rhombohedral LaAlO3, nitrogen incorporated on the oxygen sublattice, charge +3, C1 symmetry, atom: the defect's N, with 2 O, 1 Al and 2 La as neighbours | r2SCAN meta-GGA | largest principal self-force constant with all other atoms frozen 27.6 eV/Å² | middle eigenvalue of the on-site force-constant matrix with all other atoms held fixed 20.9 eV/Å² | minimum principal value of the onsite force-constant tensor Φii (all other atoms clamped) 14.8 eV/Å²
bilayer of BiTeCl (Cl-Bi-Te from the bottom) on BiTeCl (Te-Bi-Cl from the bottom) in AbC BcA stacking, stacking sequence read from the bottom up, capital letters denote anions | r2SCAN+rVV10 (remark: not checked against measurements) | total energy relative to the AbC AbC-stacked bilayer -16.96 meV per unit cell | interlayer spacing d (between the facing atomic planes) 2.654 Å | wavenumber of the rigid-layer shear mode 16.7 1/cm | interlayer breathing mode frequency in the rigid-layer approximation 24.2 1/cm